crystal	case	theory	remark	result
bare (100) face of TiN	F atom (in F5W; bonded to W) of the adsorbed product of the step WF6 → WF5* + F*, adsorbed at a surface density of 0.86 × 10¹⁴ per cm²	r2SCAN+rVV10	the program warned about the relaxation's electronic state; the product may have lower forms	internuclear distance of the fluorine-tungsten bond 1.88 Å; height relative to the topmost heavy atom of the surface before adsorption 3.9 Å
clean (10-10) surface of wurtzite ZnO	F atom (in F4W; bonded to W, and to Zn of the surface) of the adsorbed product of the step WF5* → WF4* + F* (earlier: WF6 dissociates at its bond to F), adsorbed at a surface density of 0.75 × 10¹⁴ per cm²	r2SCAN+rVV10	the product may have lower forms	internuclear distance of the fluorine-tungsten bond 2.07 Å; fluorine–zinc bond distance to the surface 2.00 Å; height relative to the topmost heavy atom of the surface before adsorption 1.6 Å